Simulation summary

When LaScRh (P4/nmm, #129) is calculated with r2SCAN, the N_5d(EF) of La in states/(eV·La atom) is 1.52, the N_4f(EF) of La in states/(eV·La atom) is 0.071, the N_3d(EF) of Sc in states/(eV·Sc atom) is 0.94 and the N_4d(EF) of Rh in states/(eV·Rh atom) is 0.36.
When Sr2CeNpP4 (P2/m) is calculated with r²SCAN+rVV10, the mean net atomic charge of Sr from Bader analysis is 1.43 e, the mean net atomic charge of Ce from Bader analysis is 1.72 e, the mean net atomic charge of Np from Bader analysis is 1.76 e and the mean net atomic charge of P from Bader analysis is -1.59 e.
When Sc₃Cu₃Ga₈ (Immm, #71) is calculated with r2SCAN, the ρλ along the worst axis is 34.1 ×10⁻¹⁶ Ω m².
When Ra4RhI4 (C2/m) is calculated with r²SCAN+rVV10, the N_6d(EF) of Ra in states/(eV·Ra atom) is 0.41, the N_4d(EF) of Rh in states/(eV·Rh atom) is 0.047 and the N_5p(EF) of I in states/(eV·I atom) is 0.031.